- At4 Se3 Te1 Y4 in Cm: rev-vdW-DF2 computed band gap Eg 1.68 eV
- Hf1 In1 Mg1 Pd1 in F-43m: HSE06 computed band gap Eg 0.00 eV
- Al1 Cs2 Sc1 Te4 in C2, ε_biax = +3% in the (001) plane: PBEsol computed band gap Eg 1.93 eV
- As1 I1 Sr2 in R-3m: PBEsol computed band gap Eg 1.34 eV